vapor-phase ligand metathesis of MoOCl$_{3}$ with Zn(C$_{2}$H$_{5}$)$_{2}$ giving MoO(C$_{2}$H$_{5}$)Cl$_{2}$ and Zn(C$_{2}$H$_{5}$)Cl by transition-state theory with Eckart tunneling on PBE0-D3(BJ)//ωB97X-D3(BJ) (remark: not checked against measurements; a lower saddle may exist; overstated, as the saddle lies below the reactants) -> log10 rate constant (cm3 molecule-1 s-1, 100 °C, high-P limit) -14.1, log10 rate constant (cm3 molecule-1 s-1, 200 °C, high-P limit) -14.6, log10 rate constant (cm3 molecule-1 s-1, 300 °C, high-P limit) -14.9, log10 rate constant (cm3 molecule-1 s-1, 400 °C, high-P limit) -15.0
the gas-phase ligand exchange MoO2Cl2 + GeH4 → MoH(O)2Cl + GeH3Cl by transition-state theory with Eckart tunneling on r2SCAN-D4//ωB97X-D3(BJ) (remark: not checked against measurements) -> log10 rate constant (cm3 molecule-1 s-1, 100 °C, high-P limit) -30.6, log10 rate constant (cm3 molecule-1 s-1, 200 °C, high-P limit) -26.9, log10 rate constant (cm3 molecule-1 s-1, 300 °C, high-P limit) -24.5, log10 rate constant (cm3 molecule-1 s-1, 400 °C, high-P limit) -22.8
gas-phase formation of Hf(NH$_{2}$)$_{4}$ and CH$_{3}$OH from Hf(CH$_{3}$O)(NH$_{2}$)$_{3}$ and NH$_{3}$ by protonolysis by transition-state theory with Eckart tunneling on CCSD(T)//ωB97X-D3(BJ) (remark: the same calculation in ωB97M-V missed its lab check on rates; its basis overbinds saddles with such heavy atoms, so the barrier is probably too low) -> log10 rate constant (cm3 molecule-1 s-1, 100 °C, high-P limit) -19.8, log10 rate constant (cm3 molecule-1 s-1, 200 °C, high-P limit) -18.0, log10 rate constant (cm3 molecule-1 s-1, 300 °C, high-P limit) -17.1, log10 rate constant (cm3 molecule-1 s-1, 400 °C, high-P limit) -16.4
the gas-phase oxidative addition Ru(chd)(CO)2 + PH3 → RuH(PH2)(chd)(CO)2, chd: 1,3-cyclohexadiene by transition-state theory with Eckart tunneling on ωB97M-V//ωB97X-D3(BJ) (remark: this method missed its lab check on rates; overstated, as the saddle lies below the reactants; may be far slower at low pressure; the pair may be trapped as a complex) -> log10 rate constant (cm3 molecule-1 s-1, 100 °C, high-P limit) -9.4, log10 rate constant (cm3 molecule-1 s-1, 200 °C, high-P limit) -9.4, log10 rate constant (cm3 molecule-1 s-1, 300 °C, high-P limit) -9.7, log10 rate constant (cm3 molecule-1 s-1, 400 °C, high-P limit) -10.1
gas-phase oxidative addition Ru(PhEt) + H2S → RuH(PhEt)(SH), PhEt: ethylbenzene by transition-state theory with Eckart tunneling on ωB97M-V//ωB97X-D3(BJ) (ωB97X-V for some structures) (remark: this method missed its lab check on rates; in ωB97M-V at 300 °C it's limited by collisions, so only an upper bound; needs a change of spin, so may be far slower; overstated, as the saddle lies below the reactants; may be far slower at low pressure) -> base-10 logarithm of the bimolecular rate constant in cm³ molecule⁻¹ s⁻¹ for the triplet path at 100 °C in the high-pressure limit -9.4, base-10 logarithm of the bimolecular rate constant in cm³ molecule⁻¹ s⁻¹ for the triplet path at 200 °C in the high-pressure limit -9.3, base-10 logarithm of the bimolecular rate constant in cm³ molecule⁻¹ s⁻¹ for the triplet path at 300 °C in the high-pressure limit -9.3, base-10 logarithm of the bimolecular rate constant in cm³ molecule⁻¹ s⁻¹ for the triplet path at 400 °C in the high-pressure limit -9.3
the gas-phase oxidative addition W(CO)5 + HF → WHF(CO)5 by transition-state theory with Eckart tunneling on ωB97M-V//ωB97X-D3(BJ) (remark: this method missed its lab check on rates; may be far slower at low pressure) -> log10 rate constant (cm3 molecule-1 s-1, 100 °C, high-P limit) -19.8, log10 rate constant (cm3 molecule-1 s-1, 200 °C, high-P limit) -18.3, log10 rate constant (cm3 molecule-1 s-1, 300 °C, high-P limit) -17.2, log10 rate constant (cm3 molecule-1 s-1, 400 °C, high-P limit) -16.5
the gas-phase ligand exchange NbH2Cl3 + SiH4 → NbH3Cl2 + SiH3Cl by transition-state theory with Eckart tunneling on ωB97M-V//ωB97X-D3(BJ) (remark: not checked against measurements; a lower saddle may exist) -> log10 rate constant (cm3 molecule-1 s-1, 100 °C, high-P limit) -24.9, log10 rate constant (cm3 molecule-1 s-1, 200 °C, high-P limit) -22.6, log10 rate constant (cm3 molecule-1 s-1, 300 °C, high-P limit) -21.1, log10 rate constant (cm3 molecule-1 s-1, 400 °C, high-P limit) -20.0
vapor-phase ligand metathesis of BBr$_{3}$ with Al(CH$_{3}$)$_{2}$Cl giving BBr$_{2}$Cl and Al(CH$_{3}$)$_{2}$Br by transition-state theory with Eckart tunneling on r2SCAN-D4//ωB97X-D3(BJ) (remark: not checked against measurements; overstated, as the saddle lies below the reactants) -> log10 rate constant (cm3 molecule-1 s-1, 100 °C, high-P limit) -12.8, log10 rate constant (cm3 molecule-1 s-1, 200 °C, high-P limit) -13.3, log10 rate constant (cm3 molecule-1 s-1, 300 °C, high-P limit) -13.6, log10 rate constant (cm3 molecule-1 s-1, 400 °C, high-P limit) -13.8
the gas-phase protolysis SiCl3OH + H2O → SiCl2(OH)2 + HCl by transition-state theory with Eckart tunneling on r2SCAN-D4//ωB97X-D3(BJ) (remark: the same calculation in ωB97M-V missed its lab check on rates; part of the path wasn't followed, so the barrier may be higher) -> log10 rate constant (cm3 molecule-1 s-1, 100 °C, high-P limit) -22.9, log10 rate constant (cm3 molecule-1 s-1, 200 °C, high-P limit) -21.1, log10 rate constant (cm3 molecule-1 s-1, 300 °C, high-P limit) -19.8, log10 rate constant (cm3 molecule-1 s-1, 400 °C, high-P limit) -19.0
vapor-phase conversion of Ru(CO)$_{4}$ into RuHF(CO)$_{4}$ via HF oxidative addition by transition-state theory with Eckart tunneling on CCSD(T)//ωB97X-D3(BJ) (remark: the same calculation in ωB97M-V missed its lab check on rates; may be far slower at low pressure; its basis overbinds saddles with such heavy atoms, so the barrier is probably too low) -> log10 rate constant (cm3 molecule-1 s-1, 100 °C, high-P limit) -23.5, log10 rate constant (cm3 molecule-1 s-1, 200 °C, high-P limit) -21.3, log10 rate constant (cm3 molecule-1 s-1, 300 °C, high-P limit) -19.9, log10 rate constant (cm3 molecule-1 s-1, 400 °C, high-P limit) -18.8
vapor-phase conversion of MoI$_{4}$ into MoH$_{2}$I$_{4}$ via H$_{2}$ oxidative addition by transition-state theory with Eckart tunneling on CCSD(T)//ωB97X-D3(BJ) (remark: the same calculation in ωB97M-V missed its lab check on rates; in ωB97M-V at 300 °C it's limited by the product's own Gibbs energy, so only an upper bound; needs a change of spin, so may be far slower; may be far slower at low pressure; a path in another spin may be far faster; the path was sought to a higher form of the product, so it may be slower; its basis overbinds saddles with such heavy atoms, so the barrier is probably too low) -> log₁₀ k$_{∞}$ at 100 °C (singlet PES, k$_{∞}$ in cm³ molec⁻¹ s⁻¹) -25.0, log₁₀ k$_{∞}$ at 200 °C (singlet PES, k$_{∞}$ in cm³ molec⁻¹ s⁻¹) -22.2, log₁₀ k$_{∞}$ at 300 °C (singlet PES, k$_{∞}$ in cm³ molec⁻¹ s⁻¹) -20.4, log₁₀ k$_{∞}$ at 400 °C (singlet PES, k$_{∞}$ in cm³ molec⁻¹ s⁻¹) -19.1
the gas-phase ligand exchange MoO2I2 + TiCl4 → MoO2ClI + TiCl3I by transition-state theory with Eckart tunneling on r2SCAN-D4//ωB97X-D3(BJ) (remark: not checked against measurements) -> log10 rate constant (cm3 molecule-1 s-1, 100 °C, high-P limit) -20.4, log10 rate constant (cm3 molecule-1 s-1, 200 °C, high-P limit) -19.4, log10 rate constant (cm3 molecule-1 s-1, 300 °C, high-P limit) -18.7, log10 rate constant (cm3 molecule-1 s-1, 400 °C, high-P limit) -18.2
gas-phase formation of SiH$_{2}$(OCH$_{3}$)$_{2}$ and HCl from SiH$_{2}$ClOCH$_{3}$ and CH$_{3}$OH by protonolysis by transition-state theory with Eckart tunneling on ωB97M-V//ωB97X-D3(BJ) (remark: this method missed its lab check on rates; part of the path wasn't followed, so the barrier may be higher) -> log10 rate constant (cm3 molecule-1 s-1, 100 °C, high-P limit) -21.6, log10 rate constant (cm3 molecule-1 s-1, 200 °C, high-P limit) -20.1, log10 rate constant (cm3 molecule-1 s-1, 300 °C, high-P limit) -19.2, log10 rate constant (cm3 molecule-1 s-1, 400 °C, high-P limit) -18.5
gas-phase ligand exchange between RuCl₄ and SiH₂I₂ to form RuCl₃I and SiH₂ClI by transition-state theory with Eckart tunneling on ωB97M-V//ωB97X-D3(BJ) (remark: not checked against measurements; a ground state's spin is unsure; part of the path wasn't followed, so the barrier may be higher) -> log10 rate constant (cm3 molecule-1 s-1, 100 °C, high-P limit) -25.1, log10 rate constant (cm3 molecule-1 s-1, 200 °C, high-P limit) -23.0, log10 rate constant (cm3 molecule-1 s-1, 300 °C, high-P limit) -21.5, log10 rate constant (cm3 molecule-1 s-1, 400 °C, high-P limit) -20.5
the gas-phase silylation Ir(Me-amd)(CO)2 + Si2H6 → Ir(SiH3)(CO)2 + SiH3N(C(CH3)(NCH3))(CH3), Me-amd: N,N'-dimethylacetamidinate by transition-state theory with Eckart tunneling on ωB97M-V//ωB97X-D3(BJ) (remark: not checked against measurements) -> log10 rate constant (cm3 molecule-1 s-1, 100 °C, high-P limit) -21.2, log10 rate constant (cm3 molecule-1 s-1, 200 °C, high-P limit) -20.0, log10 rate constant (cm3 molecule-1 s-1, 300 °C, high-P limit) -19.1, log10 rate constant (cm3 molecule-1 s-1, 400 °C, high-P limit) -18.5
gas-phase abstraction from SiH$_{2}$Cl$_{2}$ by atomic bromine to form SiHCl$_{2}$ and HBr by transition-state theory with Eckart tunneling on ωB97M-V//ωB97X-D3(BJ) -> log10 rate constant (cm3 molecule-1 s-1, 100 °C, high-P limit) -14.3, log10 rate constant (cm3 molecule-1 s-1, 200 °C, high-P limit) -13.4, log10 rate constant (cm3 molecule-1 s-1, 300 °C, high-P limit) -12.8, log10 rate constant (cm3 molecule-1 s-1, 400 °C, high-P limit) -12.4
gas-phase oxidative addition Cu(acac) + N2H4 → Cu(acac)(NH2)2, acac: acetylacetonate by transition-state theory with Eckart tunneling on ωB97M-V//ωB97X-D3(BJ) (remark: this method missed its lab check on rates; spin-contaminated; may be far slower at low pressure; the pair may be trapped as a complex) -> log10 rate constant (cm3 molecule-1 s-1, 100 °C, high-P limit) -21.4, log10 rate constant (cm3 molecule-1 s-1, 200 °C, high-P limit) -19.9, log10 rate constant (cm3 molecule-1 s-1, 300 °C, high-P limit) -18.8, log10 rate constant (cm3 molecule-1 s-1, 400 °C, high-P limit) -18.1
gas-phase formation of WCl$_{3}$F$_{3}$ and HF from WCl$_{2}$F$_{4}$ and HCl by protonolysis by transition-state theory with Eckart tunneling on PW6B95-D3(BJ)//ωB97X-D3(BJ) (remark: the same calculation in ωB97M-V missed its lab check on rates) -> log10 rate constant (cm3 molecule-1 s-1, 100 °C, high-P limit) -27.3, log10 rate constant (cm3 molecule-1 s-1, 200 °C, high-P limit) -24.3, log10 rate constant (cm3 molecule-1 s-1, 300 °C, high-P limit) -22.3, log10 rate constant (cm3 molecule-1 s-1, 400 °C, high-P limit) -20.9
protolysis of CpIn by CH$_{3}$SH in the gas phase, giving In(CH$_{3}$S) and cyclopentadiene by transition-state theory with Eckart tunneling on PW6B95-D3(BJ)//ωB97X-D3(BJ) (remark: the same calculation in ωB97M-V missed its lab check on rates) -> log10 rate constant (cm3 molecule-1 s-1, 100 °C, high-P limit) -22.2, log10 rate constant (cm3 molecule-1 s-1, 200 °C, high-P limit) -20.4, log10 rate constant (cm3 molecule-1 s-1, 300 °C, high-P limit) -19.2, log10 rate constant (cm3 molecule-1 s-1, 400 °C, high-P limit) -18.3
silylation channel of the gas-phase Ti(CH$_{3}$)Cl$_{3}$ + SiH$_{2}$Cl$_{2}$ reaction leading to Ti(SiHCl$_{2}$)Cl$_{3}$ + CH$_{4}$ by transition-state theory with Eckart tunneling on PBE0-D3(BJ)//ωB97X-D3(BJ) (remark: not checked against measurements) -> log10 rate constant (cm3 molecule-1 s-1, 100 °C, high-P limit) -27.9, log10 rate constant (cm3 molecule-1 s-1, 200 °C, high-P limit) -25.3, log10 rate constant (cm3 molecule-1 s-1, 300 °C, high-P limit) -23.5, log10 rate constant (cm3 molecule-1 s-1, 400 °C, high-P limit) -22.3
the gas-phase abstraction Ta(CH3)3Cl2 + CF3 → Ta(CH2)(CH3)2Cl2 + CHF3 by transition-state theory with Eckart tunneling on ωB97M-V//ωB97X-D3(BJ) (remark: not checked against measurements) -> log10 rate constant (cm3 molecule-1 s-1, 100 °C, high-P limit) -17.1, log10 rate constant (cm3 molecule-1 s-1, 200 °C, high-P limit) -16.6, log10 rate constant (cm3 molecule-1 s-1, 300 °C, high-P limit) -16.2, log10 rate constant (cm3 molecule-1 s-1, 400 °C, high-P limit) -15.8
vapor-phase ligand metathesis of SiF$_{4}$ with BBr$_{3}$ giving SiBrF$_{3}$ and BBr$_{2}$F by transition-state theory with Eckart tunneling on CCSD(T)//ωB97X-D3(BJ) (remark: not checked against measurements; its basis overbinds saddles with such heavy atoms, so the barrier is probably too low) -> log10 rate constant (cm3 molecule-1 s-1, 100 °C, high-P limit) -32.5, log10 rate constant (cm3 molecule-1 s-1, 200 °C, high-P limit) -28.7, log10 rate constant (cm3 molecule-1 s-1, 300 °C, high-P limit) -26.1, log10 rate constant (cm3 molecule-1 s-1, 400 °C, high-P limit) -24.3
gas-phase reaction MoOCl4 + SiCl(OSiH3)3 → Mo(OSi(OSiH3)3)Cl5, second reactant: a molecular model of a chloride; surface modeled: silica by transition-state theory with Eckart tunneling on PBE0-D3(BJ)//ωB97X-D3(BJ) (remark: not checked against measurements) -> log10 rate constant (cm3 molecule-1 s-1, 100 °C, high-P limit) -32.4, log10 rate constant (cm3 molecule-1 s-1, 200 °C, high-P limit) -29.1, log10 rate constant (cm3 molecule-1 s-1, 300 °C, high-P limit) -26.9, log10 rate constant (cm3 molecule-1 s-1, 400 °C, high-P limit) -25.4
the gas-phase protolysis NiCl2 + CH3C(O)OH → Ni(CH3C(O)O)Cl + HCl by transition-state theory with Eckart tunneling on ωB97M-V//ωB97X-D3(BJ) (remark: this method missed its lab check on rates; overstated, as the saddle lies below the reactants) -> log10 rate constant (cm3 molecule-1 s-1, 100 °C, high-P limit) -9.7, log10 rate constant (cm3 molecule-1 s-1, 200 °C, high-P limit) -10.2, log10 rate constant (cm3 molecule-1 s-1, 300 °C, high-P limit) -10.7, log10 rate constant (cm3 molecule-1 s-1, 400 °C, high-P limit) -11.0
gas-phase abstraction reaction Al(CH$_{3}$CH(CH$_{3}$)O)(CH$_{3}$)$_{2}$ + NH$_{2}$ → Al(CH$_{3}$CH(CH$_{2}$)O)(CH$_{3}$)$_{2}$ + NH$_{3}$ by transition-state theory with Eckart tunneling on r2SCAN-D4//ωB97X-D3(BJ) (remark: overstated, as the saddle lies below the reactants) -> log10 rate constant (cm3 molecule-1 s-1, 100 °C, high-P limit) -9.2, log10 rate constant (cm3 molecule-1 s-1, 200 °C, high-P limit) -9.2, log10 rate constant (cm3 molecule-1 s-1, 300 °C, high-P limit) -9.2, log10 rate constant (cm3 molecule-1 s-1, 400 °C, high-P limit) -9.3
gas-phase ligand exchange between WBr₅ and SiH₂I₂ to form WBr₄I and SiH₂BrI by transition-state theory with Eckart tunneling on r2SCAN-D4//ωB97X-D3(BJ) (remark: not checked against measurements; strong spin-orbit coupling is left out) -> log10 rate constant (cm3 molecule-1 s-1, 100 °C, high-P limit) -24.9, log10 rate constant (cm3 molecule-1 s-1, 200 °C, high-P limit) -23.1, log10 rate constant (cm3 molecule-1 s-1, 300 °C, high-P limit) -21.9, log10 rate constant (cm3 molecule-1 s-1, 400 °C, high-P limit) -21.0
vapor-phase ligand metathesis of NiCl$_{2}$ with SiH$_{2}$I$_{2}$ giving NiClI and SiH$_{2}$ClI by transition-state theory with Eckart tunneling on PBE0-D3(BJ)//ωB97X-D3(BJ) (remark: not checked against measurements) -> log10 rate constant (cm3 molecule-1 s-1, 100 °C, high-P limit) -14.4, log10 rate constant (cm3 molecule-1 s-1, 200 °C, high-P limit) -14.3, log10 rate constant (cm3 molecule-1 s-1, 300 °C, high-P limit) -14.2, log10 rate constant (cm3 molecule-1 s-1, 400 °C, high-P limit) -14.2
gas-phase ligand exchange between RhCl(PF₃)₂ and SiH(CH₃)₃ to form RhH(PF₃)₂ and SiCl(CH₃)₃ by transition-state theory with Eckart tunneling on ωB97M-V//ωB97X-D3(BJ) (remark: not checked against measurements; one step's saddle wasn't found in DFT; overstated, as the saddle lies below the reactants) -> log10 rate constant (cm3 molecule-1 s-1, 100 °C, high-P limit) -9.5, log10 rate constant (cm3 molecule-1 s-1, 200 °C, high-P limit) -9.6, log10 rate constant (cm3 molecule-1 s-1, 300 °C, high-P limit) -10.2, log10 rate constant (cm3 molecule-1 s-1, 400 °C, high-P limit) -10.9
vapor-phase ligand metathesis of BBr$_{3}$ with GeH$_{4}$ giving BHBr$_{2}$ and GeH$_{3}$Br by transition-state theory with Eckart tunneling on CCSD(T)//ωB97X-D3(BJ) (remark: not checked against measurements; its basis overbinds saddles with such heavy atoms, so the barrier is probably too low) -> log10 rate constant (cm3 molecule-1 s-1, 100 °C, high-P limit) -26.9, log10 rate constant (cm3 molecule-1 s-1, 200 °C, high-P limit) -24.0, log10 rate constant (cm3 molecule-1 s-1, 300 °C, high-P limit) -22.1, log10 rate constant (cm3 molecule-1 s-1, 400 °C, high-P limit) -20.7
gas-phase abstraction Rh(MeCp)(chd) + F → Rh(cyclo[CH2CHCHCHCHCH])(MeCp) + HF, chd: 1,3-cyclohexadiene by transition-state theory with Eckart tunneling on ωB97M-V//ωB97X-D3(BJ) (remark: not checked against measurements; in ωB97M-V at 300 °C it's limited by collisions, so only an upper bound; overstated, as the saddle lies below the reactants) -> log10 rate constant (cm3 molecule-1 s-1, 100 °C, high-P limit) -9.3, log10 rate constant (cm3 molecule-1 s-1, 200 °C, high-P limit) -9.2, log10 rate constant (cm3 molecule-1 s-1, 300 °C, high-P limit) -9.2, log10 rate constant (cm3 molecule-1 s-1, 400 °C, high-P limit) -9.2
gas-phase protolysis MoH(CH3O)Cp2 + CH3OH → Mo(CH3O)2Cp2 + H2 by transition-state theory with Eckart tunneling on r2SCAN-D4//ωB97X-D3(BJ) (remark: the same calculation in ωB97M-V missed its lab check on rates) -> log10 rate constant (cm3 molecule-1 s-1, 100 °C, high-P limit) -37.4, log10 rate constant (cm3 molecule-1 s-1, 200 °C, high-P limit) -32.5, log10 rate constant (cm3 molecule-1 s-1, 300 °C, high-P limit) -29.2, log10 rate constant (cm3 molecule-1 s-1, 400 °C, high-P limit) -26.9
the gas-phase abstraction Rh(EtCp)(chd) + H → Rh(cyclo[CH2CHCHCHCHCH])(EtCp) + H2, chd: 1,3-cyclohexadiene by transition-state theory with Eckart tunneling on r2SCAN-D4//ωB97X-D3(BJ) (remark: not checked against measurements) -> log10 rate constant (cm3 molecule-1 s-1, 100 °C, high-P limit) -8.8, log10 rate constant (cm3 molecule-1 s-1, 200 °C, high-P limit) -9.0, log10 rate constant (cm3 molecule-1 s-1, 300 °C, high-P limit) -9.2, log10 rate constant (cm3 molecule-1 s-1, 400 °C, high-P limit) -9.4